Crystal; Space group; Case; Functional; Remark; Result
CuBS₂; I4̄2d, tetragonal; B-site Fe (Fe_B), 1 of 8 replaced; HSE06; -; "calculated E_LUMO − E_HOMO 1.417 eV; net magnetic moment of the simulation cell (spin only) 5 μB; maximum site-projected spin moment 3.750 μB"
Hg3Zn2Te5; F222; Al substituting for Zn, 1 in 6; PBEsol; -; calculated E_LUMO − E_HOMO 0.000 eV
RaB₂PbO₆; R3̄, rhombohedral; B-site Al (Al_B), 1 of 8 replaced; HSE06; -; calculated E_LUMO − E_HOMO 3.092 eV
B2CS; I-42d; substitutional Zn impurity at the B site, 1 out of 32; HSE06; doubtful: a missing or small moment may come from starting with too little spin, or none; calculated E_LUMO − E_HOMO 0.000 eV
SmSeO3Cl; Pnma; Y substituting for Sm, 1 in 4; HSE06; -; "calculated E_LUMO − E_HOMO 3.767 eV; net magnetic moment of the simulation cell (spin only) 15 μB; maximum site-projected spin moment 4.872 μB"
Fr₄IrO₄; C2/m, monoclinic; neutral Ir vacancy (V_Ir), supercell of 36 atoms; HSE06; not the ground state; "calculated E_LUMO − E_HOMO 0.143 eV; net magnetic moment of the simulation cell (spin only) 9 μB; maximum site-projected spin moment 1.347 μB"
In₈P₄As₃Sb; P3m1, trigonal; neutral In antisite on the As site (In_As) (site 1 of 3), supercell of 48 atoms; PBEsol; -; calculated E_LUMO − E_HOMO 0.000 eV
BaLa2RuO6; R-3; neutral Ba-on-La antisite, 40-atom cell; HISS; -; "calculated E_LUMO − E_HOMO 2.299 eV; net magnetic moment of the simulation cell (spin only) 9 μB; maximum site-projected spin moment 2.016 μB"
In2Al5As6Sb; Cm; neutral As vacancy (site 1 of 6), 42-atom cell; PBEsol; -; calculated E_LUMO − E_HOMO 0.000 eV
Ga4VO8; C2/m; Co substituting for Ga (4-fold site), 1 in 8; GW (G0W0@r2SCAN); -; calculated E_LUMO − E_HOMO 1.733 eV
HgSnS; P1̄, triclinic; neutral Hg antisite on the Sn site (Hg_Sn), supercell of 36 atoms; PBEsol; -; calculated E_LUMO − E_HOMO 0.000 eV
In₃Al₃B₂N₈; Cmm2, orthorhombic; In-site Pb (Pb_In) (site 2 of 2), 1 of 6 replaced; LDA; -; calculated E_LUMO − E_HOMO 0.000 eV
LiNbO3-type ZnGeO3; R3c; Rh substituting for Ge, 1 in 8; HISS; -; "calculated E_LUMO − E_HOMO 2.698 eV; net magnetic moment of the simulation cell (spin only) 1 μB; maximum site-projected spin moment 0.678 μB"
CrGa₃; P4₂/mnm, tetragonal; neutral Ga antisite on the Cr site (Ga_Cr), supercell of 32 atoms; r²SCAN; -; calculated E_LUMO − E_HOMO 0.000 eV
SnSiGe2; Pmm2; Sb substituting for Ge (site 3 of 6), 1 in 16; PBEsol; -; calculated E_LUMO − E_HOMO 0.000 eV
PbSn₄S₅; I4, tetragonal; neutral S vacancy (V_S) (next to 1 Pb and 5 Sn), supercell of 30 atoms; PBEsol; -; calculated E_LUMO − E_HOMO 0.000 eV
vesignieite BaH₂Cu₃V₂O₁₀; C2/m, monoclinic; -; TPSSh; not the ground state; "calculated E_LUMO − E_HOMO 1.659 eV; maximum site-projected spin moment 0.719 μB"
GaS; R-3m; Ge substituting for S, 1 in 14; HSE06; -; calculated E_LUMO − E_HOMO 1.013 eV
InGa₃P₂As₂; P3m1, trigonal; neutral P vacancy (V_P) (next to 1 Ga and 3 In), supercell of 32 atoms; r²SCAN; doubtful: the moment doesn't fit the electron count, so bands are partly filled on this k-mesh; calculated E_LUMO − E_HOMO 0.000 eV
In₄AlSb₅; F222, orthorhombic; In-site Si (Si_In) (site 2 of 2), 1 of 12 replaced; LDA; -; calculated E_LUMO − E_HOMO 0.000 eV
In₃Ga₅N₄As₄; P3m1, trigonal; Ga-site Zn (Zn_Ga) (site 2 of 5), 20% Zn substitution; HSE06; -; calculated E_LUMO − E_HOMO 0.000 eV
Sn₃PtS₄Se₄; P3m1, trigonal; Sn-site Ga (Ga_Sn) (site 1 of 3), 1 of 9 replaced; HSE06; -; calculated E_LUMO − E_HOMO 0.000 eV
Ba₂CuGe₂O₇; P4̄2₁m, tetragonal; O-site N (N_O) (next to 2 Ge), 1 of 28 replaced; HISS; -; "calculated E_LUMO − E_HOMO 2.836 eV; net magnetic moment of the simulation cell (spin only) 5 μB; maximum site-projected spin moment 0.810 μB"
rock salt tin(II) selenide; -; Sn-site P (P_Sn), 1 of 16 replaced; HSE06; -; calculated E_LUMO − E_HOMO 0.000 eV
NaHgBiF₆; P3, trigonal; neutral H in an interstitial position (Hᵢ), supercell of 27 atoms; LC-ωPBE; -; "calculated E_LUMO − E_HOMO 6.542 eV; net magnetic moment of the simulation cell (spin only) 1 μB; maximum site-projected spin moment 0.363 μB"
Hg₃SSe₂; Cm, monoclinic; Hg-site Cd (Cd_Hg) (next to 1 S and 3 Se), 1 of 18 replaced; MS-PBEl; -; calculated E_LUMO − E_HOMO 0.000 eV
Sn5Ge3Si4; P1; neutral Ge vacancy (next to 1 Ge, 2 Si and 1 Sn), 24-atom cell; PBEsol; -; calculated E_LUMO − E_HOMO 0.000 eV
Ga₇P₃As₄; Imm2, orthorhombic; neutral As vacancy (V_As) (site 1 of 4), supercell of 28 atoms; PBEsol; -; calculated E_LUMO − E_HOMO 0.000 eV
InGa₃N₂As₂; P3m1, trigonal; neutral As vacancy (V_As) (next to 3 Ga and 1 In), supercell of 32 atoms; PBEsol; doubtful: the moment doesn't fit the electron count, so bands are partly filled on this k-mesh; calculated E_LUMO − E_HOMO 0.000 eV
pyrite-type lead(IV) oxide; -; -; sX-LDA; -; calculated E_LUMO − E_HOMO 0.000 eV
Ga₄Te₂SeS; -; neutral Ga vacancy (V_Ga) (site 6 of 8) in a sheet, supercell of 32 atoms; HSE06; -; calculated E_LUMO − E_HOMO 0.000 eV
Al₄N₃P; Pm, monoclinic; neutral F in an interstitial position (Fᵢ), supercell of 32 atoms; PBEsol; -; calculated E_LUMO − E_HOMO 0.000 eV